Computed values

PBEsol gives the (110) facet of Au4Ag4Sn (space group I4/mmm, tetragonal) (thickness t = 18.9 Å) a surface energy of 1.21 J/m2.

HISS gives the (110) facet of dipotassium peroxide (space group Cmce, orthorhombic) (thickness t = 9.6 Å) (remark: doubtful: it includes the strain energy of another functional's geometry) a surface energy of 0.37 J/m2.

PBEsol gives the (110) facet of Y2IrIn (space group P4/mmm, tetragonal) (thickness t = 7.3 Å) a surface energy of 1.18 J/m2.

MACE-MPA-0 (machine-learned potential) predicts that the (100) facet of BaPd4Ge4 (space group I4/m, tetragonal) (thickness t = 8.6 Å) has a surface energy of 0.61 J/m2.

HSE12 predicts that the (10-10) surface of MgRuAs (space group P-62m) (11.6 Å film) (remark: doubtful: it includes the strain energy of another functional's geometry) has a surface energy of 1.59 J/m2.

HSE12s gives the (010) surface of LiO (space group Pnma) (9.8 Å film) (remark: doubtful: it includes the strain energy of another functional's geometry) a surface energy of 0.64 J/m2.

LDA predicts that the (10-10) surface of NiSn (space group P63/mmc) (13.6 Å film) (remark: doubtful: it includes the strain energy of another functional's geometry) has a surface energy of 1.37 J/m2.

LDA predicts that the (11-20) surface of CsMgTlCl6 (space group P312) (13.3 Å film) (remark: doubtful: it includes the strain energy of another functional's geometry) has a surface energy of 0.27 J/m2.